Calculated properties

Compound	Symmetry	Case	Theory	Remark	Result
Al2Ga2SbP3	Pm, #6	-	LDA	-	effective mass of electrons 0.15 m_0
CaCsAt3	Cmcm, #63	-	PBEsol	-	G_Hill 6.84 GPa; Hill Young's modulus EH 17.74 GPa; VRH Poisson's ratio 0.296
In4P2AsSb	Cm	Si substituting for As (site 2 of 2), 1 in 4	PET-OMat-S (machine-learned potential)	-	substitution energy E_sub 1.27 eV
Sc2InS4	I41/amd	neutral S vacancy, 28-atom cell	HSE12s	-	density of states within about 0.4 eV of the Fermi energy 0.165 states/eV per atom
Co3Si	Pmmn, #59	(100) face, 4.0 Å thick film	r2SCAN	-	density of states within about 0.2 eV of the Fermi energy 0.823 states/eV per atom; spin polarization near the Fermi level -38.69 %; max. atomic spin moment ms 1.911 μ_B
WIr2In	P4/mmm	(110) surface, 8.1 Å film	HSE06	-	WF 4.65 eV
AuRb3Br2	I4/mmm, #139	Cs at the Rb position (next to 4 Au and 2 Br), 1/15 substitution	r2SCAN+D3(BJ)	-	substitution energy E_sub -0.06 eV
AgFeKF6	C2, #5	(100) face, 5.9 Å thick film	optB88-vdW	-	electron affinity (EA) 6.41 eV
Pt3LaB	Pm, #6	-	HSE06	-	density of states within about 0.4 eV of the Fermi energy 0.125 states/eV per atom
polonium monosulfide	P1, #1	neutral missing Po atom (1-fold site), supercell size: 24 atoms, chemical potential limit: S-rich	PBEsol	doubtful: a label or description may not fit the structure that was computed	defect formation energy 1.19 eV
CuGePSe	R3m, #160	-	PET-OMAD-S (machine-learned potential)	-	average volume per atom 20.1 Å³/atom
AlCrIn2O6	R3, #146	Si at the Al position, 1/4 substitution	PBEsol	doubtful: the moment doesn't fit the electron count, so bands are partly filled on this k-mesh	total spin magnetic moment of the cell 12.48 μ_B; max. atomic spin moment ms 2.588 μ_B
Mn5Si3-type Zr5Si3	P63/mcm, #193	Bi at the Zr position (8-fold site), dopant: Bi, 3.33%	r2SCAN	-	cell length a 8.023 Å; lattice parameter c 5.581 Å; mean dopant-site bond length (CN = 8) 2.918 Å; per-atom volume change ΔV/V0 0.853 %
Al9MoNbTa	Cm, #8	neutral missing Al atom (next to 8 Al, 2 Nb and 2 Ta), supercell of 36 atoms	PBEsol	-	density of states within about 0.4 eV of the Fermi energy 0.273 states/eV per atom; total spin magnetic moment of the cell 0.000 μ_B; max. atomic spin moment ms 0.000 μ_B
Ta4Hf2Si3Ge	Amm2, #38	-	r2SCAN	-	aggregate shear-wave velocity VS 3.189 km s⁻¹; θD from the mean sound velocity 413.9 K
ordered Hf0.625Zr0.375C	P3m1, #156	vanadium at the Zr position (site 2 of 3), 1/9 substitution	r2SCAN	-	density of states within about 0.4 eV of the Fermi energy 0.230 states/eV per atom